Calculated properties

Task: estimate the vdW-DF2 result for tetragonal AuLa2LiO2Te2 [P-4m2, tetragonal].
Answer: mean atomic volume 24.0 Å³ per atom

Task: estimate the r2SCAN result for monoclinic Ba3STeSe [P2/m, monoclinic] (periodic 1/1 multilayer).
Answer: mean atomic volume 37.8 Å³ per atom